SCAN predicts that beta-Sn₃N₄ (space group P6₃/m) (remark: doubtful) has a directional harmonic mean hole mass ⟨1/mh*⟩⁻¹ of 2.491 m0.